Simulation summary

Calculations on cubic ScRh3B (scandium rhodium boride) [Pm-3m] with r²SCAN yield a phonon-limited resistivity at 300 K along the best direction in r2SCAN, with any correction for spin-orbit coupling of 27.97 μΩ cm. Calculations on L21 ScCu2Al with r²SCAN yield a share of the positive part of the expansion at 300 K that modes with a negative Grüneisen parameter cancel, by r2SCAN of 0.00 %, a mean linear thermal expansion at 300 K in the full quasi-harmonic approximation by r2SCAN of 15.1 10⁻⁶/K and a mismatch between 8 × 10⁻⁶/K and the mean linear thermal expansion from 300 to 1000 K by r2SCAN of 6.81 10⁻⁶/K. With phonons alone in r2SCAN, at 300 K, we obtain for cubic BaPdSi (barium palladium silicide) [P2_13] a mean free path of electrons at 300 K in r2SCAN, with any correction for spin-orbit coupling of 12.4 nm and a phonon-limited resistivity at 300 K of 38.85 μΩ cm. With r²SCAN, we obtain for tetragonal AgCuHgSnTe4 [I-4] a magnetic moment of 0.00 μB/atom. Calculations on Li3ErI6 [C2] with HSE (remark: 4f levels left out) yield a calculated least direct gap of 4.25 eV and a calculated band gap with spin-orbit coupling of 3.83 eV. Calculations on ScAg2In4 [P4/mmm] (element: Ag, at: R) with r2SCAN, harmonic yield a root-mean-square displacement of Ag along one axis at 0 K by r2SCAN of 0.0455 Å and a root-mean-square displacement of Ag along one axis at 298 K by r2SCAN of 0.120 Å. Calculations on Y5SbTe4 [I4/m] with r2SCAN+rVV10 yield a shear modulus of 30 GPa and a Young's modulus of 79 GPa. With Boltzmann equation in r2SCAN, we obtain for monoclinic RbAgHfTe3 (rubidium silver hafnium telluride) [P2_1/m] a share of the lattice thermal conductivity that is tunnelling between modes at 300 K by the Boltzmann equation in r2SCAN of 11.47 %, a ratio of the best direction's lattice thermal conductivity to the worst's at 300 K by the Boltzmann equation in r2SCAN of 3.86, a lattice thermal conductivity in its worst direction at 300 K by the Boltzmann equation in r2SCAN of 0.37 W/(m K), a mean width of the phonons, as a share of their frequency, in r2SCAN at 300 K of 4.8 % and a mean lattice thermal conductivity in r2SCAN at 300 K of 0.934 W/(m K). Calculations on orthorhombic TiIrGe (titanium iridium germanide) [Pnma] with PBEsol with the coupling to phonons yield a Sommerfeld coefficient γ of 11.15 mJ/(mol K²). With r²SCAN, we obtain for η-Nb3Fe3N [Fd-3m] a volume of 13.4 Å³/atom. Calculations on monoclinic molybdenum(V) oxybromide (MoOBr3) [P2_1/c] with r2SCAN+U+rVV10 with independent particles and r2SCAN+U+rVV10's gap yield a spread of the onset of absorption between polarisations of 0.16 eV and an electronic permittivity by independent particles of 6.42. Calculations on the (13-1) surface plane of monoclinic intermetallic MgPdAu4 [C2/m] with r²SCAN yield a work function of 4.77 eV. Calculations on the (102) surface plane of tetragonal YCu4Si3 (yttrium copper silicide) [P4/mmm] with r²SCAN yield a surface energy of 1.30 J/m2. With r²SCAN, we obtain for the (10-2) surface plane of triclinic magnesium pyroborate an ionization potential of 6.14 eV. Calculations on rhombohedral In6MoO12 (indium molybdenum oxide) [R-3] with r²SCAN yield a lattice thermal conductivity along a at 300 K by the Boltzmann equation in r2SCAN of 2.07 W/(m K), a lattice thermal conductivity along b at 300 K by the Boltzmann equation in r2SCAN of 2.07 W/(m K), a lattice thermal conductivity along c at 300 K by the Boltzmann equation in r2SCAN of 2.48 W/(m K), a free path beyond which half of the heat is carried at 300 K by the Boltzmann equation in r2SCAN of 12.9 nm, a mean lattice thermal conductivity with one isotope of each element at 300 K by the Boltzmann equation in r2SCAN of 2.21 W/(m K) and a share of the heat-carrying phonons' scattering that is by four-phonon collisions at 300 K by the Boltzmann equation in r2SCAN of 11.0 %. Calculations on the (221) surface of Ni3Si [Pm-3m] (no spin) with r²SCAN yield a surface energy of 2.42 J/m2. With r2SCAN+rVV10, we obtain for TiSnO4 [I41md] a density of 5.70 g/cm³, an energy above competing phases of 46 meV/atom and a cohesive energy of 5.92 eV/atom. With HSE06 with spin-orbit coupling where it matters, at 300 K, we obtain for Ag2HgSnS4 [Pmn21] a density-of-states mass of the electrons in HSE06 of 0.14 mₑ. With r²SCAN, we obtain for triclinic Ta7(P2O7)8 [P-1] a formation energy of -2.49 eV/atom. With HSE, we obtain for BeSnAsP [Cc] a calculated band gap of 1.37 eV. With r²SCAN, we obtain for cubic HfW3N4 (hafnium tungsten nitride) [Pm-3m] a density of 15.54 g/cm³, an energy above competing phases of 684 meV/atom and a states at Fermi level of 0.59 per eV per atom. Calculations on monoclinic indium disilicate (In2Si2O7) [P2_1/c] with r²SCAN yield an electronic permittivity of 3.25, a lowest optical vibration at Γ of 72 cm⁻¹ and a highest vibration at Γ, with the longitudinal shift of 1226 cm⁻¹. Calculations on orthorhombic BaW2O6 (barium tungsten oxide) [Cmcm] with r2SCANh yield a largest atomic moment of 0.22 μB and a magnetisation of 0.09 T. Calculations on the (1-21) surface of Pd13Ge2 [P-1] with r2SCAN+rVV10 yield a work function of 5.09 eV. Calculations on orthorhombic intermetallic Ni2Ru [Immm] with r²SCAN yield a magnetic moment of 0.68 μB/atom. With HSE, we obtain for monoclinic VS3 (vanadium sulfide) [P2_1/m] a calculated least direct gap of 1.84 eV. Calculations on rock-salt gallium(III) nitride [Fm-3m] with r²SCAN yield a lattice thermal conductivity in its best direction at 300 K by the Boltzmann equation in r2SCAN of 10.82 W/(m K). Calculations on rhombohedral MgNi4O8 (magnesium nickel oxide) [R-3m] (temperature: 300) with r2SCAN+U yield a share of the heat-carrying phonons' scattering that is by four-phonon collisions at 300 K by the Boltzmann equation in r2SCAN+U of 2.7 % and a free path beyond which half of the heat is carried at 300 K by the Boltzmann equation in r2SCAN+U of 96.8 nm. Calculations on L12 zirconium trialuminide [Pm-3m] (spin-orbit: if heavy) with isotropic Eliashberg theory in r2SCAN yield a superconducting temperature by isotropic Eliashberg theory of 0.5 K. Calculations on rhombohedral GaSiTe [R-3m] with r²SCAN yield an electronic permittivity by r2SCAN of 9.37. With Meep, on r2SCAN with the gap of HSE06, we obtain for Li4MnSn2Se7 [Cc] a wire-grid extinction ratio at 365 nm of 6.1 dB and a wire-grid transmittance at 365 nm of 85 %. With r²SCAN, we obtain for orthorhombic lithium titanium silicate (Li2TiSiO5) [Pnma] a volume of 10.1 Å³/atom.